First-principles data

[DFT-PBEsol] AgNiSn2 intermetallic in No. 164: formation energy from the elements = -0.07 eV per atom
[r2SCAN+rVV10] lutetium scandium oxide LuScO3 in No. 12 (remark: doubtful: it includes the strain energy of another functional's geometry): formation energy from the elements = -3.93 eV per atom
[BLYP] TaNbTi2Al12 in Pmmm (remark: doubtful: it includes the strain energy of another functional's geometry): formation energy from the elements = -0.35 eV per atom
[DFT (LDA)] TiWGe2Si2 in C2 (remark: doubtful: it includes the strain energy of another functional's geometry): formation energy from the elements = -0.35 eV per atom